Q: What does HSE give for Feᵢ in cubic Y₂O₃ (in the energetically most favorable arrangement on its migration route) (remark: a rival form or path lies close; the supercell may bias an open shell's anisotropy; not checked against measurements)?
A: The lowest principal elastic dipole moment at charge 0 (positive sign: defect expands the lattice) is 6.5 eV, the median of the three elastic dipole tensor eigenvalues for the defect with charge 0 (positive when the crystal tends to expand) is 6.5 eV and the highest principal component of the elastic dipole tensor, P_max (charge state 0, positive for expansion of the host) is 7.4 eV.

Q: What does r²SCAN give for the hydrogen interstitial (H_i) in the vicinity of the SiO₂–4H-SiC(11-20) interface (in 4H-SiC at 6.8 Å from interface 1, charge-dependent bonding: 1 C + 1 Si (+1), 4 Si (-1)) (remark: one site in one model; a metastable level in HSE06; the same calculation in HSE06 missed its lab check)?
A: The defect level (+1/0) above EV of 4H-SiC is 1.95 eV.